Calculations on the elementary step O2* → 2 O* on the Si termination of tetragonal MoSi2(112) at a precoverage of 12.1 O nm⁻² (lateral cell area: 1.24 nm²) with optB88-vdW//rev-vdW-DF2 (remark: not checked against measurements; the surface itself rearranges; it may split as it lands; the layer rearranges into a higher form than its reference, and a lower one may exist; the layer has a lower arrangement that the search missed; may include a further rebuilding of the surface) yield a reaction energy (each species adsorbed separately) of -3.04 eV.
With r²SCAN molecular dynamics, we obtain for the Si PKA in SiGe (space group F-43m) (primary knock-on atom with 4 bonds to Ge, initial velocity along [1 1 0.17], 28° from head-on with a bonded neighbor, aimed 0.5 Å wide of the Si atom 3.9 Å ahead, 144-atom system at 0 K) (remark: not checked against measurements; may depend on the cell's size, as an interstitial ended nearer an image of its vacancy; from the kinematics of one head-on collision with a free atom) a minimum H ion energy to give the threshold recoil (for any lasting damage) of 161 eV, a minimum He ion energy to give the threshold recoil (for any lasting damage) of 49.5 eV, a minimum B ion energy to give the threshold recoil (for any lasting damage) of 26.9 eV, a minimum F ion energy to give the threshold recoil (for any lasting damage) of 22.4 eV, a minimum Ar ion energy to give the threshold recoil (for any lasting damage) of 22.3 eV and a minimum As ion energy to give the threshold recoil (for any lasting damage) of 27.2 eV.
Calculations on Y-substituted BaTiO3 perovskite (2 Y replacing Ba, 1 Ba vacancy, 8-f.u. cell) (most stable configuration found, fully relaxed, P4mm symmetry, pseudocubic a ≤ b ≤ c) with DFT-LDA (remark: not checked against measurements; functionals give different forms of the perovskite cell) yield a lattice constant a of 3.833 Å, a lattice constant b of 3.833 Å, a lattice constant c of 4.096 Å, a volume per formula unit of 60.18 Å³ and a mean bond angle at the anions that join octahedra of 161.6 degrees.
With PBEsol on HSE06 geometries, we obtain for gallium substituting for titanium in rutile (titanium dioxide) (charge +1, spin 1, about Cs symmetry, nucleus: Ti with 6 O at 1.83 to 2.13 Å, 2.12 Å from the atom with the most spin) an isotropic ⁴⁷Ti hyperfine coupling a of 2.25 MHz, an axial ⁴⁷Ti hyperfine coupling b (A∥ = a + 2b) of -0.05 MHz, a quadrupole coupling eQVzz/h of ⁴⁷Ti of 11.9 MHz and a net spin on the atom (in its Voronoi cell) of -0.032 electrons.
Calculations on an O atom (bonded to 3 Ga; 2.62 Å from the defect) at interstitial H (charge -1; as H on metal; nearest metals Ga at 1.6 Å, Ga at 2.4 Å, Ga at 2.6 Å, Ga at 2.9 Å and Ga at 2.9 Å) in a-Ga2O3 with r²SCAN (remark: such values missed their lab check; a learned potential made the glass; the structure isn't a minimum in HSE06; usually not the lowest form at this charge) yield a quadrupole coupling C_Q of ¹⁷O of 5.33 MHz and a field-gradient asymmetry η of 0.48.
With ωB97M-V//ωB97X-D3(BJ), we obtain for the reaction SiCl4(g) + SiH2Cl2(g) → SiHCl2SiCl3(g) + HCl(g) (remark: not checked against measurements) an activation enthalpy at 298 K (from separated reactants, singlet path) of 284.9 kJ/mol.
With rev-vdW-DF2, we obtain for the (10-12) surface of Al5W (space group P6322) (outer planes as cut: AlW/Al2/Al2/Al2 at depths of 0.0/0.5/1.0/1.5 Å) (remark: not checked against measurements) a work function of 4.20 eV.
Calculations on the asymmetric 45.0° grain boundary (4 -4 1)/(-1 -14 10) (Σ99) in L12 Al3Sc with RPBE (remark: not checked against measurements) yield a grain boundary energy of 1.03 J/m².
Calculations on the aqueous cleavage of the Si-O bond of Si(OSiH3)2Cl-OSiH3 (a cluster model of SiO2) by F⁻ (3 further explicit waters, etchant at 1 mol/L, associative path) with LC-ωPBE-D3(BJ)/SMD//B3LYP-D4 (remark: this method missed its lab check; a lower path may exist) yield a Gibbs energy barrier at 25 °C (largest rise from the reactants or any minimum reached first) of 98.3 kJ/mol and a log10 of the Eyring rate per bond in s⁻¹ (25 °C, 1 mol/L of etchant) of -4.4.
Calculations on a C atom (bonded to 2 H and 2 C) of intact adsorbed EtCOOH on Mo(110), with half a layer of O in threefold hollows (2×1) (coverage 0.89 per nm²) with r²SCAN ΔSCF on r²SCAN+rVV10 geometries (remark: not checked against measurements) yield a core-level C 1s binding-energy shift (relative to C bonded to 2 H and 2 C in gaseous EtCOOH, after adding the adsorbate-free surface's work function) of -0.51 eV, an initial-state part of the C 1s shift (relative to C bonded to 2 H and 2 C in gaseous EtCOOH, after adding the adsorbate-free surface's work function) of 1.32 eV and a final-state (screening) part of the C 1s shift (relative to C bonded to 2 H and 2 C in gaseous EtCOOH, after adding the adsorbate-free surface's work function) of -1.83 eV.
With RPBE, we obtain for a supported Rh_3 cluster on bare NiAl(110) (most stable configuration found, no reaction with the surface) (remark: the same calculation in r2SCAN+rVV10 missed its lab check) a binding energy per atom against isolated adatoms (positive if bound) of 0.26 eV, an energy to detach one atom as an isolated adatom of 0.51 eV, an energy per atom relative to the bulk metal of 0.62 eV and a binding energy per atom against free atoms (positive if bound) of 4.36 eV.
With r²SCAN-D4//ωB97X-D3(BJ), we obtain for the gas-phase dissociative ionization e⁻ + MgCp(SH) → MgCp⁺ + SH + 2 e⁻ (remark: not checked against measurements) a thermochemical threshold energy at 0 K of 10.16 eV.
With HSE, we obtain for a single vacancy in diamond cubic silicon (space group Fd-3m) (ground-state structure at each charge state q) (remark: it may have changed its form) a change in formation energy at +2% biaxial strain in the (001) plane in the most favourable orientation (charge +1, Fermi level at the valence band top) of 145 meV and a change in formation energy at +1% strain under uniaxial stress along [110] in the most favourable orientation (charge +1, Fermi level at the valence band top) of 11 meV.
Calculations on the aqueous cleavage of the Si-O bond of Si(CH3)3-OSi(OH)3 (a cluster model of a silylated oxide or low-k film) by water (helped by NH4⁺) (adduct-free direct pathway, 1 M etchant, 3 added explicit waters) with ωB97M-V/C-PCM//B3LYP-D4 (remark: this method missed its lab check) yield a Gibbs energy barrier at 25 °C (largest rise from the reactants or any minimum reached first) of 137.2 kJ/mol and a log10 of the Eyring rate per bond in s⁻¹ (25 °C, 1 mol/L of etchant) of -11.2.
Calculations on aq. H2O2 oxidation of GeF3-SnH3 (Ge-Sn bond, GeSn cluster model) (with 3 extra water molecules treated explicitly, 1 mol L⁻¹ etchant, oxidation via a multistep mechanism) with ωB97M-V/SMD//B3LYP-D4 (remark: this method missed its lab check; the vibrations don't confirm a saddle) yield an electronic energy of the first transition state relative to the separated reactants (Sn-O forms) of -16.6 kJ/mol.
Calculations on the reactant complex of the gas-phase ligand exchange Ga(CH3)3 + AlI3 → Ga(CH3)2I + Al(CH3)I2 (singlet) with ωB97M-V//ωB97X-D3(BJ) (remark: not checked against measurements) yield an enthalpy at 298 K relative to the separated reactants of -40.9 kJ/mol.